Relaxed structures from a DFT study of Ti on Si's site near the interface of pseudomorphic Si0.75Ge0.25 on Si(001)

They can include metastable forms and reference structures, such as a clean host or a free molecule. Learned potentials proposed many of the starting structures, and made any amorphous part.

A periodic cell (Ge30Si209Ti, net moment 2 μB), relaxed in r2SCAN:
240
Lattice="12.174 0 0 0 12.174 0 0 0 32.9198" pbc="T T T"
Si 7.915 0.6 0.69
Si 11.564 1.854 0.695
Si 3.038 3.033 0.713
Si 6.68 4.287 0.692
Ge 10.344 5.476 0.717
Si 1.83 6.685 0.711
Si 5.47 7.926 0.708
Ge 9.122 9.136 0.716
Ge 0.629 10.31 0.693
Si 4.269 11.566 0.717
Ge 0.013 0.026 2.09
Si 3.659 1.216 2.083
Ge 7.309 2.444 2.085
Si 10.968 3.634 2.108
Si 2.406 4.851 2.064
Si 6.105 6.109 2.058
Si 9.75 7.31 2.121
Si 1.23 8.481 2.11
Si 4.857 9.739 2.089
Si 8.473 10.979 2.089
Ge 4.248 5.497 3.441
Si 7.91 6.711 3.439
Si 1.863 0.611 3.47
Si 5.468 1.799 3.464
Si 9.161 3.031 3.479
Si 0.602 4.276 3.462
Si 11.58 7.896 3.478
Si 3.039 9.136 3.468
Si 6.671 10.354 3.462
Ge 10.306 11.569 3.498
Si 6.087 0.004 4.841
Si 3.61 7.32 4.843
Si 7.295 8.518 4.792
Si 10.972 9.711 4.831
Si 2.464 10.974 4.827
Si 9.719 1.244 4.894
Ge 1.208 2.435 4.87
Ge 4.868 3.627 4.878
Ge 8.53 4.879 4.855
Si 0.002 6.079 4.858
Si 7.886 0.641 6.224
Si 1.82 6.684 6.226
Ge 5.478 7.887 6.205
Ge 9.133 9.081 6.204
Ge 0.618 10.368 6.225
Si 4.259 11.615 6.203
Si 11.534 1.826 6.271
Si 3.028 3.051 6.285
Si 6.705 4.254 6.264
Si 10.379 5.467 6.253
Si 12.17 0.028 7.643
Si 3.652 1.226 7.62
Si 7.301 2.44 7.621
Si 10.956 3.652 7.637
Si 2.426 4.879 7.625
Si 6.079 6.057 7.623
Si 9.719 7.251 7.622
Si 1.205 8.499 7.585
Ge 4.879 9.786 7.601
Ge 8.535 10.975 7.614
Si 1.83 0.63 8.99
Si 5.473 1.855 8.979
Si 9.125 3.031 8.995
Si 0.609 4.268 9.002
Si 4.26 5.452 8.985
Si 7.899 6.652 8.978
Ge 11.552 7.915 9.005
Ge 3.002 9.145 8.999
Si 6.707 10.355 9.001
Si 10.371 11.574 9.023
Ge 6.114 0.027 10.375
Si 9.728 1.212 10.366
Si 1.247 2.454 10.357
Si 4.867 3.653 10.373
Si 8.489 4.845 10.352
Si 0.02 6.076 10.387
Ge 3.652 7.271 10.408
Ge 7.308 8.506 10.382
Si 10.946 9.761 10.411
Si 2.372 10.985 10.374
Ge 11.584 1.799 11.743
Si 3.045 3.065 11.745
Si 6.69 4.253 11.746
Ge 10.315 5.511 11.74
Si 7.946 0.63 11.785
Si 1.803 6.676 11.793
Si 5.487 7.877 11.797
Si 9.132 9.159 11.782
Si 0.601 10.342 11.768
Ge 4.215 11.579 11.759
Si 3.621 1.256 13.128
Si 7.323 2.454 13.128
Si 2.433 4.861 13.146
Si 6.107 6.063 13.146
Si 9.696 7.339 13.148
Si 1.212 8.519 13.128
Si 8.527 10.975 13.15
Ge 10.951 3.659 13.176
Ge 4.872 9.719 13.191
Si 12.169 12.133 13.159
Si 1.822 0.62 14.48
Ge 5.476 1.825 14.523
Si 9.091 3.073 14.541
Si 0.636 4.261 14.527
Si 4.287 5.422 14.495
Si 7.902 6.703 14.532
Ge 11.541 7.943 14.529
Si 2.997 9.095 14.542
Si 6.729 10.36 14.546
Si 10.345 11.551 14.524
Ge 9.713 1.219 15.911
Ge 1.219 2.424 15.927
Si 4.873 3.66 15.937
Si 8.516 4.892 15.912
Ge 0.043 6.077 15.939
Si 3.644 7.213 15.854
Si 7.302 8.531 15.9
Si 10.956 9.781 15.933
Si 2.354 10.999 15.877
Si 6.075 12.144 15.92
Si 7.869 0.598 17.305
Si 11.549 1.822 17.322
Si 3.067 3.048 17.308
Si 6.697 4.282 17.282
Si 10.335 5.471 17.29
Si 5.47 7.923 17.266
Si 9.129 9.132 17.272
Si 0.58 10.289 17.346
Si 4.245 11.566 17.286
Si 1.807 6.746 17.399
Ti 2.789 9.019 17.497
Si 7.294 2.446 18.648
Si 6.069 6.1 18.649
Si 9.76 7.315 18.636
Si 8.531 10.954 18.645
Si 0.006 12.157 18.639
Si 3.648 1.212 18.659
Si 10.949 3.657 18.658
Si 2.436 4.871 18.653
Si 4.929 9.773 18.709
Si 1.819 0.6 20.013
Si 5.477 1.828 20.013
Si 9.125 3.04 20.012
Si 0.61 4.258 20.011
Si 4.251 5.485 20.02
Si 7.92 6.702 19.992
Si 11.564 7.911 20.008
Si 2.94 9.086 19.979
Si 10.357 11.565 20.008
Si 6.751 10.354 20.054
Si 6.084 0.009 21.384
Si 9.738 1.213 21.37
Si 1.217 2.431 21.368
Si 4.87 3.657 21.372
Si 8.524 4.875 21.361
Si 0.014 6.098 21.355
Si 3.65 7.324 21.364
Si 7.316 8.501 21.388
Si 10.974 9.733 21.355
Si 2.454 10.938 21.352
Si 7.919 0.607 22.737
Si 11.566 1.824 22.729
Si 3.043 3.045 22.729
Si 6.7 4.263 22.728
Si 10.357 5.48 22.719
Si 1.832 6.698 22.729
Si 5.475 7.909 22.735
Si 9.147 9.132 22.732
Si 0.621 10.348 22.72
Si 4.255 11.565 22.733
Si 3.655 1.22 24.09
Si 7.307 2.437 24.091
Si 10.957 3.652 24.087
Si 2.435 4.871 24.089
Si 6.091 6.086 24.093
Si 9.749 7.301 24.087
Si 1.22 8.523 24.087
Si 4.874 9.74 24.09
Si 8.525 10.954 24.096
Si 0.004 12.17 24.086
Si 1.827 0.611 25.448
Si 5.48 1.828 25.45
Si 0.609 4.262 25.449
Si 4.262 5.477 25.449
Si 7.921 6.693 25.449
Si 3.046 9.132 25.447
Si 9.134 3.042 25.451
Si 11.57 7.913 25.451
Si 6.697 10.347 25.453
Si 10.354 11.565 25.452
Si 6.087 0.001 26.811
Si 9.742 1.217 26.814
Si 1.219 2.437 26.811
Si 4.871 3.652 26.81
Si 8.524 4.866 26.812
Si 0.002 6.087 26.813
Si 3.654 7.305 26.806
Si 7.31 8.519 26.809
Si 10.959 9.738 26.812
Si 2.437 10.959 26.808
Si 7.912 0.608 28.172
Si 11.569 1.829 28.175
Si 3.046 3.045 28.171
Si 6.695 4.259 28.172
Si 10.348 5.474 28.172
Si 1.83 6.698 28.169
Si 5.481 7.91 28.165
Si 9.133 9.132 28.173
Si 0.613 10.349 28.169
Si 4.26 11.567 28.172
Si 0.006 0.001 29.53
Si 3.653 1.221 29.535
Si 7.301 2.432 29.535
Si 10.958 3.653 29.541
Si 2.438 4.873 29.53
Si 6.081 6.084 29.53
Si 9.736 7.301 29.528
Si 1.223 8.524 29.531
Si 4.874 9.735 29.523
Si 8.522 10.959 29.534
Si 1.829 0.61 30.896
Si 5.475 1.827 30.903
Si 9.126 3.04 30.895
Si 0.617 4.265 30.894
Si 4.258 5.48 30.9
Si 7.904 6.697 30.886
Si 11.565 7.908 30.88
Si 3.055 9.126 30.89
Si 6.692 10.349 30.89
Si 10.353 11.573 30.888
Si 8.496 4.867 32.241
Si 0.019 6.097 32.248
Si 7.276 8.515 32.245
Si 10.954 9.735 32.224
Si 2.473 10.96 32.243
Si 9.743 1.218 32.262
Si 1.22 2.438 32.258
Si 4.858 3.654 32.266
Si 3.65 7.304 32.268
Si 6.087 12.171 32.261

A periodic cell (Ge30Si209Ti, charge -2, net moment 2 μB), relaxed in r2SCAN:
240
Lattice="12.174 0 0 0 12.174 0 0 0 32.9198" pbc="T T T"
Si 7.914 0.605 0.696
Si 11.562 1.861 0.701
Si 3.037 3.038 0.719
Si 6.678 4.293 0.698
Ge 10.342 5.482 0.722
Si 1.828 6.691 0.717
Si 5.468 7.932 0.716
Ge 9.121 9.142 0.722
Ge 0.627 10.315 0.699
Si 4.267 11.571 0.723
Ge 0.011 0.032 2.095
Si 3.658 1.221 2.087
Ge 7.309 2.45 2.089
Si 10.967 3.64 2.112
Si 2.405 4.856 2.068
Si 6.103 6.114 2.062
Si 9.748 7.317 2.127
Si 1.228 8.486 2.116
Si 4.855 9.744 2.094
Si 8.472 10.985 2.095
Ge 4.247 5.504 3.444
Si 7.908 6.717 3.441
Si 1.863 0.617 3.472
Si 5.468 1.804 3.465
Si 9.162 3.037 3.481
Si 0.601 4.283 3.464
Si 11.578 7.902 3.482
Si 3.038 9.142 3.472
Si 6.67 10.36 3.465
Ge 10.306 11.575 3.503
Si 6.086 0.009 4.842
Si 3.609 7.326 4.846
Si 7.294 8.524 4.793
Si 10.972 9.716 4.834
Si 2.464 10.98 4.829
Si 9.719 1.251 4.896
Ge 1.208 2.442 4.87
Ge 4.867 3.632 4.88
Ge 8.53 4.886 4.856
Si 0.002 6.085 4.86
Si 7.886 0.646 6.223
Si 1.82 6.691 6.229
Ge 5.479 7.894 6.207
Ge 9.133 9.085 6.204
Ge 0.619 10.373 6.228
Si 4.259 11.622 6.203
Si 11.534 1.832 6.271
Si 3.027 3.058 6.284
Si 6.705 4.261 6.264
Si 10.38 5.472 6.254
Si 12.171 0.033 7.645
Si 3.651 1.233 7.616
Si 7.302 2.446 7.617
Si 10.959 3.657 7.636
Si 2.428 4.886 7.625
Si 6.08 6.063 7.622
Si 9.721 7.255 7.621
Si 1.207 8.505 7.588
Ge 4.879 9.792 7.602
Ge 8.535 10.98 7.611
Si 1.832 0.636 8.989
Si 5.471 1.865 8.971
Si 9.127 3.035 8.989
Si 0.611 4.274 9
Si 4.263 5.46 8.983
Si 7.903 6.656 8.974
Ge 11.553 7.921 9.006
Ge 3.004 9.151 9.004
Si 6.709 10.362 9
Si 10.371 11.576 9.019
Si 8.493 4.847 10.346
Ge 6.106 0.038 10.365
Si 9.724 1.213 10.357
Si 1.251 2.46 10.355
Si 4.871 3.661 10.369
Si 0.024 6.08 10.386
Ge 3.658 7.276 10.411
Ge 7.312 8.51 10.374
Si 10.948 9.767 10.412
Si 2.375 10.994 10.375
Ge 11.583 1.792 11.729
Si 3.05 3.075 11.74
Si 6.698 4.259 11.741
Ge 10.318 5.513 11.736
Si 7.935 0.64 11.772
Si 1.807 6.68 11.793
Si 5.499 7.882 11.794
Si 9.132 9.165 11.778
Si 0.605 10.348 11.768
Ge 4.22 11.587 11.761
Si 3.618 1.269 13.123
Si 7.32 2.46 13.126
Si 2.447 4.869 13.145
Si 6.111 6.061 13.14
Si 9.7 7.344 13.143
Si 1.235 8.53 13.124
Si 8.505 10.986 13.132
Ge 10.948 3.647 13.159
Ge 4.873 9.717 13.183
Si 0.007 12.142 13.158
Si 1.843 0.603 14.485
Ge 5.474 1.836 14.524
Si 9.091 3.079 14.538
Si 0.633 4.246 14.499
Si 4.285 5.477 14.499
Si 7.907 6.71 14.528
Ge 11.554 7.953 14.512
Si 10.324 11.571 14.485
Si 3.015 9.109 14.551
Si 6.726 10.363 14.55
Ge 9.721 1.227 15.91
Ge 1.228 2.422 15.915
Si 4.867 3.686 15.921
Si 8.514 4.897 15.911
Ge 0.019 6.055 15.904
Si 3.671 7.276 15.876
Si 7.311 8.529 15.911
Si 10.922 9.803 15.887
Si 2.434 10.98 15.862
Si 6.079 12.156 15.926
Si 1.901 6.617 17.244
Si 0.568 10.482 17.173
Si 7.881 0.602 17.303
Si 11.551 1.858 17.323
Si 3.08 3.032 17.307
Si 6.693 4.279 17.279
Si 10.325 5.491 17.294
Si 5.474 7.915 17.263
Si 9.134 9.145 17.277
Si 4.247 11.542 17.27
Si 3.667 1.193 18.644
Si 7.295 2.446 18.646
Si 6.064 6.093 18.644
Ti 1.203 8.562 18.637
Si 4.881 9.735 18.644
Si 0 0.029 18.651
Si 10.938 3.681 18.661
Si 2.441 4.843 18.658
Si 9.713 7.315 18.651
Si 8.53 10.961 18.655
Si 1.837 0.608 20.013
Si 5.478 1.828 20.014
Si 9.12 3.046 20.017
Si 0.6 4.274 20.017
Si 4.249 5.486 20.019
Si 7.887 6.7 20.001
Si 6.704 10.351 20.003
Si 10.36 11.561 20.012
Si 11.468 7.879 20.095
Si 3.132 9.167 20.096
Si 6.088 0 21.375
Si 9.738 1.214 21.371
Si 1.216 2.438 21.366
Si 4.867 3.659 21.374
Si 8.515 4.878 21.373
Si 12.149 6.072 21.41
Si 3.671 7.308 21.405
Si 7.298 8.525 21.378
Si 10.933 9.742 21.404
Si 2.463 10.981 21.407
Si 7.912 0.608 22.738
Si 11.565 1.826 22.733
Si 3.039 3.054 22.735
Si 6.694 4.265 22.739
Si 1.821 6.703 22.738
Si 0.611 10.354 22.735
Si 10.337 5.455 22.762
Si 5.49 7.904 22.762
Si 9.111 9.148 22.759
Si 4.268 11.6 22.766
Si 12.172 0.001 24.097
Si 3.658 1.246 24.116
Si 7.303 2.437 24.098
Si 10.946 3.635 24.116
Si 2.431 4.879 24.098
Si 6.1 6.084 24.117
Si 9.735 7.305 24.099
Si 1.215 8.529 24.098
Si 4.869 9.748 24.099
Si 8.505 10.966 24.118
Si 1.823 0.621 25.458
Si 5.481 1.845 25.471
Si 9.124 3.032 25.472
Si 0.606 4.264 25.459
Si 4.26 5.483 25.46
Si 7.922 6.693 25.473
Si 11.563 7.917 25.457
Si 3.041 9.14 25.456
Si 6.683 10.357 25.473
Si 10.345 11.571 25.462
Si 6.077 0.01 26.828
Si 9.734 1.214 26.833
Si 1.216 2.443 26.823
Si 4.872 3.665 26.829
Si 8.524 4.865 26.829
Si 12.172 6.091 26.818
Si 3.65 7.312 26.814
Si 7.304 8.525 26.823
Si 10.954 9.742 26.819
Si 2.432 10.966 26.816
Si 7.905 0.609 28.188
Si 11.565 1.834 28.185
Si 3.044 3.052 28.182
Si 6.695 4.267 28.19
Si 10.35 5.476 28.183
Si 1.826 6.704 28.175
Si 5.476 7.915 28.177
Si 9.129 9.137 28.182
Si 0.608 10.355 28.176
Si 4.251 11.575 28.186
Si 0.003 0.006 29.539
Si 3.648 1.228 29.547
Si 7.297 2.437 29.547
Si 2.435 4.88 29.538
Si 6.079 6.092 29.543
Si 9.733 7.305 29.536
Si 1.219 8.53 29.537
Si 4.869 9.742 29.533
Si 8.518 10.961 29.547
Si 10.957 3.657 29.552
Si 1.825 0.615 30.905
Si 5.472 1.833 30.913
Si 9.124 3.046 30.904
Si 0.616 4.271 30.903
Si 4.254 5.486 30.908
Si 7.903 6.704 30.896
Si 11.563 7.914 30.887
Si 3.05 9.131 30.898
Si 6.688 10.353 30.9
Si 10.35 11.579 30.897
Si 8.493 4.873 32.248
Si 10.952 9.741 32.228
Si 2.471 10.966 32.249
Si 6.084 0.002 32.268
Si 9.742 1.224 32.269
Si 1.218 2.443 32.265
Si 4.855 3.659 32.273
Si 0.018 6.103 32.254
Si 3.647 7.31 32.275
Si 7.274 8.521 32.254

A periodic cell (Ge30Si209Ti, charge +1, net moment 1 μB), relaxed in r2SCAN:
240
Lattice="12.174 0 0 0 12.174 0 0 0 32.9198" pbc="T T T"
Si 7.915 0.601 0.69
Si 11.564 1.855 0.695
Si 3.039 3.034 0.714
Si 6.681 4.288 0.693
Ge 10.344 5.477 0.716
Si 1.83 6.686 0.711
Si 5.469 7.926 0.709
Ge 9.122 9.136 0.716
Ge 0.629 10.311 0.693
Si 4.269 11.566 0.717
Ge 0.011 0.029 2.089
Si 3.658 1.218 2.082
Ge 7.308 2.447 2.085
Si 10.967 3.637 2.107
Si 2.405 4.854 2.064
Si 6.104 6.112 2.058
Si 9.749 7.313 2.12
Si 1.229 8.484 2.109
Si 4.855 9.741 2.088
Si 8.471 10.982 2.089
Ge 4.25 5.498 3.439
Si 7.913 6.711 3.438
Si 1.864 0.61 3.466
Si 5.47 1.799 3.461
Si 9.163 3.031 3.476
Si 0.604 4.277 3.46
Si 11.582 7.896 3.475
Si 3.041 9.136 3.465
Si 6.672 10.354 3.46
Ge 10.308 11.569 3.495
Si 6.086 0.006 4.839
Si 3.61 7.322 4.841
Si 7.295 8.521 4.791
Si 10.972 9.713 4.828
Si 2.463 10.976 4.824
Si 9.719 1.247 4.892
Ge 1.208 2.438 4.866
Ge 4.868 3.63 4.876
Ge 8.531 4.882 4.853
Si 0.004 6.082 4.856
Si 7.889 0.64 6.219
Si 10.384 5.466 6.248
Si 1.824 6.684 6.224
Ge 5.482 7.885 6.201
Ge 9.138 9.081 6.199
Ge 0.621 10.367 6.221
Si 4.261 11.614 6.198
Si 11.537 1.825 6.265
Si 3.03 3.05 6.278
Si 6.708 4.253 6.258
Si 12.172 0.029 7.639
Si 3.653 1.228 7.614
Si 7.303 2.442 7.617
Si 10.96 3.653 7.633
Si 2.428 4.88 7.621
Si 6.081 6.058 7.62
Si 9.722 7.253 7.616
Si 1.208 8.502 7.583
Ge 4.88 9.788 7.596
Ge 8.537 10.978 7.61
Si 1.835 0.628 8.983
Si 5.475 1.856 8.97
Si 9.131 3.029 8.988
Si 0.615 4.266 8.996
Si 4.265 5.448 8.98
Si 7.907 6.649 8.969
Ge 11.558 7.914 8.999
Ge 3.01 9.144 8.997
Si 6.712 10.353 8.994
Si 10.377 11.572 9.016
Si 8.494 4.844 10.345
Ge 6.11 0.03 10.364
Si 9.729 1.211 10.359
Si 1.252 2.454 10.353
Si 4.87 3.652 10.372
Si 0.027 6.077 10.381
Ge 3.66 7.271 10.404
Ge 7.314 8.505 10.37
Si 10.951 9.762 10.406
Si 2.378 10.989 10.37
Ge 11.591 1.79 11.732
Si 3.05 3.061 11.743
Si 6.699 4.252 11.738
Ge 10.324 5.506 11.729
Si 7.944 0.629 11.771
Si 1.812 6.672 11.785
Si 5.503 7.873 11.786
Si 9.138 9.157 11.772
Si 0.609 10.341 11.762
Ge 4.225 11.578 11.754
Si 3.619 1.254 13.129
Si 7.322 2.453 13.12
Si 2.451 4.866 13.143
Si 6.113 6.059 13.139
Si 9.701 7.337 13.136
Si 1.24 8.525 13.117
Si 8.514 10.976 13.133
Ge 10.952 3.651 13.162
Ge 4.879 9.713 13.175
Si 0.009 12.136 13.156
Si 1.841 0.588 14.493
Ge 5.481 1.827 14.518
Si 9.095 3.07 14.531
Si 0.645 4.244 14.504
Si 4.288 5.466 14.499
Si 7.913 6.701 14.521
Ge 11.558 7.948 14.502
Si 3.022 9.102 14.541
Si 6.731 10.355 14.543
Si 10.335 11.563 14.49
Ge 9.719 1.222 15.905
Ge 1.23 2.417 15.915
Si 4.874 3.677 15.915
Si 8.512 4.888 15.903
Ge 0.004 6.059 15.905
Si 3.687 7.281 15.871
Si 7.316 8.523 15.899
Si 10.921 9.785 15.891
Si 2.449 10.962 15.87
Si 6.087 12.151 15.917
Si 1.916 6.59 17.227
Si 0.57 10.476 17.181
Si 7.884 0.597 17.299
Si 11.552 1.853 17.312
Si 3.089 3.021 17.297
Si 6.699 4.269 17.274
Si 10.321 5.475 17.292
Si 5.489 7.908 17.26
Si 9.13 9.138 17.275
Si 4.261 11.543 17.267
Si 3.672 1.192 18.643
Si 7.297 2.44 18.643
Si 6.072 6.085 18.638
Si 9.704 7.304 18.641
Ti 1.213 8.536 18.635
Si 4.898 9.734 18.633
Si 8.527 10.956 18.65
Si 12.169 0.033 18.654
Si 10.938 3.67 18.66
Si 2.451 4.825 18.662
Si 1.838 0.611 20.007
Si 5.484 1.821 20.013
Si 9.121 3.04 20.015
Si 0.604 4.259 20.011
Si 4.264 5.471 20.015
Si 7.889 6.691 20.005
Si 6.711 10.346 20.008
Si 10.353 11.564 20.009
Si 11.459 7.874 20.089
Si 3.151 9.162 20.091
Si 9.736 1.213 21.372
Si 1.218 2.434 21.37
Si 4.872 3.648 21.375
Si 8.516 4.87 21.37
Si 12.166 6.064 21.398
Si 3.672 7.288 21.398
Si 7.301 8.519 21.375
Si 10.936 9.75 21.396
Si 2.446 10.98 21.395
Si 6.09 12.17 21.372
Si 7.914 0.604 22.737
Si 11.566 1.821 22.732
Si 3.043 3.048 22.734
Si 6.698 4.258 22.738
Si 10.34 5.458 22.75
Si 1.826 6.697 22.739
Si 0.611 10.347 22.736
Si 5.493 7.902 22.755
Si 9.116 9.137 22.752
Si 4.27 11.584 22.752
Si 12.172 -0.001 24.096
Si 3.654 1.232 24.106
Si 7.305 2.432 24.097
Si 10.951 3.638 24.106
Si 2.433 4.872 24.097
Si 6.096 6.079 24.11
Si 9.739 7.301 24.095
Si 1.216 8.524 24.097
Si 4.868 9.741 24.096
Si 8.51 10.96 24.111
Si 1.825 0.613 25.456
Si 5.481 1.832 25.462
Si 9.128 3.033 25.465
Si 0.608 4.26 25.457
Si 4.262 5.478 25.458
Si 7.922 6.69 25.465
Si 11.564 7.912 25.456
Si 3.043 9.134 25.455
Si 6.688 10.349 25.466
Si 10.347 11.565 25.46
Si 6.079 0.003 26.822
Si 9.736 1.214 26.827
Si 1.216 2.438 26.819
Si 4.87 3.656 26.82
Si 8.523 4.863 26.823
Si 12.172 6.087 26.817
Si 3.65 7.307 26.812
Si 7.305 8.52 26.817
Si 10.955 9.739 26.817
Si 2.433 10.961 26.815
Si 7.907 0.607 28.181
Si 11.567 1.83 28.181
Si 3.046 3.046 28.177
Si 6.695 4.26 28.181
Si 10.349 5.474 28.179
Si 1.828 6.699 28.174
Si 5.479 7.911 28.172
Si 9.13 9.133 28.178
Si 0.61 10.35 28.174
Si 4.255 11.569 28.18
Si 0.003 0.003 29.535
Si 3.649 1.224 29.541
Si 7.297 2.433 29.541
Si 10.956 3.654 29.546
Si 2.435 4.875 29.534
Si 6.078 6.087 29.536
Si 9.732 7.303 29.532
Si 1.219 8.527 29.534
Si 4.87 9.737 29.529
Si 8.518 10.959 29.54
Si 1.827 0.611 30.9
Si 5.474 1.828 30.907
Si 9.125 3.041 30.898
Si 0.617 4.266 30.897
Si 4.256 5.481 30.903
Si 7.904 6.699 30.89
Si 11.564 7.91 30.883
Si 3.053 9.126 30.893
Si 6.69 10.35 30.894
Si 10.351 11.574 30.891
Si 8.494 4.869 32.243
Si 0.017 6.1 32.249
Si 7.273 8.518 32.248
Si 10.951 9.739 32.226
Si 2.471 10.963 32.245
Si 6.084 0 32.263
Si 9.741 1.221 32.264
Si 1.219 2.441 32.26
Si 4.855 3.656 32.268
Si 3.648 7.306 32.27
